Calculated properties

[HSE06] Sr₃Cu₂Sc₂O₅S₂ in I4/mmm, (101) slab, a half layer of Sr termination above O, from the bulk band edges: ionization potential = 3.71 eV
[r2SCAN] Na₂NbO₂(AsO₄) in C2/c, (100) slab, a half layer of Na termination above O, from the bulk band edges: ionization potential = 6.07 eV
[r2SCAN] BiScO₃ in R3c, (101̄0) slab, O termination above BiSc, from the bulk band edges: ionization potential = 5.94 eV
[r2SCAN] Sr₂Si₅N₈ in Pmn2₁, (010) slab, Si termination above 2 N, from the bulk band edges: ionization potential = 4.36 eV
[r2SCAN+rVV10] orthorhombic SiSe₂, (110) slab, Se termination above Se and 2 Si, from the bulk band edges: ionization potential = 5.84 eV
[HSE06] Ag₂GeS₃ in Cc, (010) slab, S termination above GeS, from the bulk band edges: ionization potential = 6.07 eV
[r2SCAN] Y5Ir2O12 in C2/m, (001) surface, ending in half a plane of Ir over 2 O, from the bulk band edges: ionization potential = 5.84 eV
[r2SCAN] AgBi₃O₆ in P2/m, (100) slab, a half layer of O termination above Bi, from the bulk band edges: ionization potential = 5.62 eV
[r2SCAN] Gd₄Zr₃O₁₂ in P1̄, (111) slab, O termination above O and O, from the bulk band edges: ionization potential = 6.41 eV
[r2SCAN+rVV10] BiScSe3 in P21/m, (001) surface, ending in Se over Bi, from the bulk band edges: ionization potential = 5.65 eV
[HSE06] ZnHfN₂ in I4₁/amd, (001) slab, N termination above ZnHf, from the bulk band edges: ionization potential = 4.19 eV
[r2SCAN] SrMg5P4 in P-3m1, (10-10) surface, ending in half a plane of Mg2P2 over half a plane of Mg2P2 and SrMg, from the bulk band edges: ionization potential = 5.21 eV
[HSE06] MnSc₂O₄ in Fd3̄m, (110) slab, a half layer of O termination above a half layer of Sc, a half layer of O and MnScO₂, from the bulk band edges: ionization potential = 6.33 eV
[HSE06] Mg₃MoN₃ in Cmcm, (001) slab, Mg₃MoN₃ termination above Mg₃MoN₃, from the bulk band edges: ionization potential = 3.74 eV
[HSE06] LuCuO₂ in R3̄m, (011̄2) slab, O termination above LuCu, from the bulk band edges: ionization potential = 5.54 eV
[HSE06] Bi₄As₂S₃ in P3̄m1, (0001) slab, S termination above Bi, from the bulk band edges: ionization potential = 6.14 eV